Calculated properties

According to r²SCAN, SrAuO2 (space group C2/m) (remark: without LO-TO splitting) has an ω_max(Γ) of 588 1/cm. According to PET-OMAD-S (machine-learned potential), As1 Ba1 Cu2 P1 (space group I4mm, #107) (remark: without LO-TO splitting) has an ω_max(Γ) of 266 1/cm. At the r²SCAN level, H6 Mg2 Sr1 (space group P4/mmm, #123) (remark: without LO-TO splitting) shows an ω_max(Γ) of 1784 1/cm. At the optB88-vdW level, I6 Na2 Te1 (space group P-31m, #162) (in the Ag2TeI6 lattice) (remark: without LO-TO splitting) shows an ω_max(Γ) of 194 1/cm. At the PBEsol level, Hf1 O7 Ta2 (space group Pa-3, #205) (remark: without LO-TO splitting) shows an ω_max(Γ) of 1002 1/cm. According to PBEsol, Cd1 Lu3 N1 (space group Pm-3m, #221) (remark: without LO-TO splitting) has an ω_max(Γ) of 382 1/cm. At the HSE06 level, Ni4SnSiO8 (space group F-43m) (at 2 GPa) (remark: without LO-TO splitting) shows an ω_max(Γ) of 801 1/cm. According to PBEsol, Ga1 In3 P3 Sb1 (space group Pm, #6) (remark: without LO-TO splitting) has an ω_max(Γ) of 321 1/cm. At the HSE06 level, L12 Ni3Ge (space group Pm-3m, #221) (under biaxial strain of -4.5% in the (111) plane) (remark: without LO-TO splitting) shows an ω_max(Γ) of 368 1/cm. According to PBEsol, Au1 Ba1 In1 Pt1 (space group R3m, #160) (remark: without LO-TO splitting) has an ω_max(Γ) of 171 1/cm. According to MACE-MPA-0 (machine-learned potential), Ca1 Cr4 Mn1 Se8 (space group F-43m, #216) (remark: without LO-TO splitting) has an ω_max(Γ) of 293 1/cm. At the SevenNet-0 (machine-learned potential) level, Au1 Zn1 Zr2 (space group P4/mmm, #123) (remark: without LO-TO splitting) shows an ω_max(Γ) of 162 1/cm. According to PBEsol, Cd4 Se2 Te3 Zn1 (space group R3m, #160) (in the Hg4ZnSe2Te3 lattice) (remark: without LO-TO splitting) has an ω_max(Γ) of 189 1/cm. According to HSE06, S3 Se1 Zn4 (space group P-4m2, #115) (at 16 gigapascals) (remark: without LO-TO splitting) has an ω_max(Γ) of 392 1/cm. At the HSE06 level, Sb1 Sr1 Ti1 (space group I4/mmm, #139) (under biaxial strain of +0.5% in the (110) plane) (remark: without LO-TO splitting) shows an ω_max(Γ) of 229 1/cm. According to MACE-MPA-0 (machine-learned potential), O3 Si1 Zn1 (space group Pm-3m, #221) (remark: without LO-TO splitting) has an ω_max(Γ) of 797 1/cm.